Formula & System & Functional & Remark & Relative stability of substitutional Y (energy above the lowest-energy Y state there) [eV] & Energy of substitutional Y paired with an Rh-site vacancy, relative to the lowest-energy Y state there [eV] \\
\hline
interfacial diffusion of Y along the Ti-terminated Rh(111)–TiN(111) coincidence boundary & 16:13 surface unit cells, twist angle 13.9°, in-plane strain in TiN of -0.4% and -0.4% & DFT-PBEsol & the same calculation in r2SCAN missed its lab check; an idealized interface & 0.00 & 1.01 \\